{"compound": "step CH3OH* → CH3O* + H* on hfac-precovered Ir(211) (1.6 hfac/nm²)", "system": "1.82 nm² cell, hfac: hexafluoroacetylacetonate", "method": "rev-vdW-DF2", "remark": "this method missed its lab check on clean surfaces' barriers; any barrier to entering the layer is left out", "saddle-point energy with respect to the gaseous reactant [eV]": -0.68}
{"compound": "β-Ga2O3", "system": "In–vacancy defect pair (In_Ga–v_Ga), charge -2, spin 1/2, on the Ga site with 4 O at a mean 1.84 Å and the Ga site with 6 O at a mean 2.00 Å, about Cs symmetry, nucleus: Ga with 6 O at 1.93 to 2.06 Å, part of the defect, 3.59 Å from the atom with the most spin", "method": "PBEsol on HSE06 geometries", "remark": "the isotropic part lacks core polarization", "⁶⁹Ga isotropic hyperfine coupling [MHz]": -8.04, "Ga-69 dipolar hyperfine constant A_dip (A∥ = A_iso + 2A_dip) [MHz]": 0.42}